Task: estimate the r²SCAN result for tetragonal Al$_{12}$Sr (I4/mmm).
Answer: E$_{form}$ -0.05 eV atom⁻¹